Compound  Space group  Theory  Density [g/cm³]  Cohesive energy [eV/atom]
trigonal RbBaNb2S6  No. 164  r2SCAN  4.03  4.86